When UPt5Al2 [I4/mmm] is calculated with r²SCAN, the E_form is -1.00 eV atom⁻¹.